Within rVV10, orthorhombic W6B3C in Amm2 is found to have an average volume per atom of 11.9 Å³ per atom.